tetragonal strontium molybdenum sulfide SrMoS4 (I41/amd)
functional: r2SCAN meta-GGA
electron effective mass: 0.59 m₀

Cs2KGaF6 (Fm-3m), +3% uniaxial strain along [001], other dimensions held
functional: r2SCAN meta-GGA
electron effective mass: 0.48 m₀

rhombohedral rubidium silver fluoride RbAgF6 (R-3m)
functional: MGGAC
remark: doubtful
electron effective mass: 3.90 m₀

orthorhombic In2Al3As3Sb2 (Imm2)
functional: AM05
electron effective mass: 0.06 m₀

SrSn2Se3 (Immm)
functional: DFT-LDA
electron effective mass: 0.16 m₀

monoclinic NaMg2AlSeS3 (Cm), (010)-plane biaxial strain: +2%, cell clamped out of plane
functional: mTASK
electron effective mass: 0.45 m₀

Cd5ZnSSe5 (P3m1), -3% biaxial strain in the (0001) plane, other dimensions held
functional: GGA-PBEsol
electron effective mass: 0.07 m₀

SnGeSi4N8 (I-4)
functional: r2SCAN meta-GGA
electron effective mass: 0.43 m₀